DFT results

crystal & symmetry & system & functional & remark & result \\
\hline
wurtzite gallium mononitride & - & (Nᵢ + Nᵢ) complex, charge +1, spin 1/2, about C1 symmetry, nucleus: N with 1 N at 1.40 Å and 3 Ga at 1.94 to 2.01 Å, 1.4 Å from the atom with the most spin & r2SCAN on HSE06 geometries & in a test radical the isotropic part was over 25% off the all-electron value & ¹⁴N Fermi contact hyperfine constant 0.96 MHz; ¹⁴N dipolar HFCC A_dip (A∥ = A_iso + 2A_dip) 2.60 MHz \\
cleavage of the RuCl(CO)–Cl bond in gas-phase RuCl₂(CO) & - & - & CCSD(T)//ωB97X-D3(BJ) & not checked against measurements; a ground state's spin is unsure & bond dissociation energy at 0 K 3.33 eV \\
gaseous InCl(NMe2) & - & name: chloro(dimethylamido)indium & PBE0-D3(BJ)//ωB97X-D3(BJ) & not checked against measurements & vertical ionization energy 8.23 eV; first adiabatic ionization energy (cation fragmented but still loosely held together) 5.44 eV; vertical electron affinity 1.60 eV; electron affinity (adiabatic) 2.40 eV; vertical photodetachment energy of the anion 2.98 eV \\
decomposition of surface-bound Mo(PF₃)₂ to surface-bound Mo(PF₃) and PF₃ on silicon-terminated Mo₃Si(110) & - & - & rev-vdW-DF2 & this method puts whole depositions too far uphill & reaction energy at infinite separation of the adsorbed species 0.06 eV \\
clean Cu(111) & - & reaction [C6H6N]* + HfCpCl3 → Cl* + [C6H6N]Hf(C5H5)Cl2 (HfCpCl3 = trichloro(cyclopentadienyl)hafnium) at a full inhibitor layer of aniline (bound by aniline → C6H6N* + ½ H2; 5.4 per nm²), surface cell area 1.48 nm², p = 10 Pa & transition-state theory on optB88-vdW//r2SCAN+rVV10 & not checked against measurements; a surface atom is drawn up, over an unknown barrier; an inhibitor lifts off the surface, over an unknown barrier; from a constrained structure, not a true saddle; includes a rearrangement of the surface; the top may be a constrained point on the way into the layer; the true top may be higher; with estimated vibrations & Arrhenius activation energy of the reaction from the adsorbed state at 250 °C 1.34 eV; log10 of the rate constant from the adsorbed state in s⁻¹ at 250 °C -0.2; lg of the reactive collision probability at the surface at 250 °C -13.7 \\
TiN(001)/monoclinic HfO₂(010)/TiN(001) capacitor & - & Ti atom (bonded to 5 N at 2.05 to 2.15 Å and 1 O at 2.16 Å; bonded to the added O; in the electrode's outer plane) at interstitial O (2.1 Å into the monoclinic HfO2(010) from the electrode's outer plane) in a stack & PBEsol ΔSCF on r2SCAN geometries & atoms' shifts narrowly missed their lab check; one small model of the interface; the stack has a lower, rebuilt form; includes a wider rearrangement of the stack; atoms move off their sites & titanium 2p3/2 photoelectron binding energy E_b below the Fermi level, calibrated to one experimental reference line 455.60 eV; Ti 2p core-electron binding energy (CEBE) minus its mean inside the electrode without the defect 0.08 eV; titanium 2p chemical shift excluding final-state screening, referred to the average photoemission line inside the electrode when the defect is not present 0.09 eV; Ti 2p BE shift due to core-hole screening, relative to the mean line inside the electrode with the defect absent -0.01 eV \\
EtOH adsorbed on amorphous SiO2 with 4.1 F per nm² & - & adsorbed as the whole molecule, 0.69 per square nanometre & RPBE-D3//r2SCAN+rVV10 & not checked against measurements; one small patch, and a learned potential made the glass; the surface is metastable, as it has a lower form & binding energy to the surface (negative if bound) -0.41 eV \\
gaseous CFBr⁻ & - & doublet, anion of: bromofluoromethylene & ωB97X-D3(BJ) & - & Hirshfeld charge q(C) -0.34 e; Hirshfeld charge q(F) -0.17 e; Hirshfeld charge q(Br) -0.49 e; Hirshfeld atomic spin population of carbon 0.83; Hirshfeld atomic spin population of fluorine 0.12; Hirshfeld atomic spin population of bromine 0.05 \\
aqueous cleavage of the B-N bond of B(OH)2-NHBH2 (a cluster model of boron nitride) by water (helped by H3PO4) & - & plus 3 explicit H2O, etchant conc. 1 M, proceeding associatively & r2SCAN-D4/SMD//B3LYP-D4 & this method missed its lab check; in ωB97M-V/SMD it lies below a neighboring minimum, so is no barrier from that side & ΔG(TS3, B–N cleavage) vs. separated reactants at 25 °C 49.4 kJ/mol \\
a-Ta₂O₅ with a surface OH coverage of 4.7 per nm² & - & bis(ethylcyclopentadienyl)ruthenium adsorbed on a full inhibitor layer of (dimethylamino)trimethylsilane (bound by SiMe3(NMe2) + H* → SiC3H9* + C2H7N; 3.9 per nm²), lateral cell area: 1.27 nm² & transition-state theory on rev-vdW-DF2//r2SCAN+rVV10 & not checked against measurements; crowded by its periodic images; one patch of a glass that a learned potential made; the slab has a lower form; with estimated vibrations & activation energy of non-dissociative desorption at 250 °C (Arrhenius) 0.64 eV; log10 of the molecular desorption rate constant in s⁻¹ at 150 °C 10.6; log10 of the molecular desorption rate constant in s⁻¹ at 250 °C 12.1; log10 of the molecular desorption rate constant in s⁻¹ at 350 °C 13.1 \\
amorphous In-Ga-Zn-O (In:Ga:Zn = 2:3:1) & - & Ga atom (neighbours O at 1.79, 1.87 and 1.87 Å; H at 1.60 Å; nearest metal In at 3.04 Å; 1.6 Å from the defect) at an O vacancy holding one H (charge +1; as H on metal; the missing O was bonded to 2 In and 1 Ga; nearest metals Ga at 1.7 Å, In at 2.1 Å, In at 3.3 Å, In at 3.5 Å and Ga at 3.6 Å) & r2SCAN ΔSCF & not checked against measurements; a learned potential made the glass; without the cell's charged background, about 0.2 eV higher per unit of positive charge & ΔBE(Ga 2p) relative to the Ga mean in the defect-free film 0.22 eV \\
MoO₂Cl₂ adsorbed on hydroxylated hexagonal La₂O₃(0001) with 10.0 OH per nm² & - & adsorbed as the whole molecule, 0.83 per square nanometre & r2SCAN+rVV10 & partly dissociated, with a bond stretched by over 18%; one of several forms of this termination; the surface is metastable, as it has a lower form; a bond of the surface opens & q_ads (Bader, net) -0.50 e; change in vacuum level on adsorption 1.63 eV \\
B-niobia & C2/c & Gd_{Nb} & DFT (r2SCAN) & - & minimum Gd–O interatomic distance in charge state 0 2.12 Å; distance of the Gd atom from the lattice site, charge 0 0.35 Å; minimum Gd–O interatomic distance in charge state -2 2.13 Å; distance of the Gd atom from the lattice site, charge -2 0.11 Å \\
gaseous IrHF3 & - & name: trifluorohydridoiridium & binary-encounter-Bethe (BEB) theory on Hartree-Fock orbitals with an ωB97M-V threshold & not checked against measurements; its ionization threshold is unsure; Hartree-Fock's electronic state may differ from DFT's & peak electron-impact TICS 7.59 Å²; electron energy at the peak of the ionisation cross section 111 eV \\
interstitial H near the interface of HfO2/SiO2 on Si0.75Ge0.25(001) strained to Si & - & 0.6 Å into the amorphous SiO2 from interface 4, the lower (001) face of Si0.75Ge0.25 against SiO2, bonded to 2 Si at charge +1, bonded to 1 Si at charge -1 & TASK & one site in one model; a metastable level in HSE06; its depth differs with its charge; the same calculation in HSE06 missed its lab check & (+1/-1) charge transition level above the VBM of Si₀.₇₅Ge₀.₂₅ 0.15 eV \\
[Pb(C₄H₄O₆)(H₂O)₂] in water & - & square pyramidal, singlet, ligand bound by 1 alcohol OH and 2 carboxyl O, protonated at alcohol O and coordinated alcohol O; ligand, in any protonation state: L-tartrate & ωB97M-V/SMD//B3LYP-D4 with 12 explicit outer waters & - & total charge on the outer waters from IAO population analysis -0.18 e \\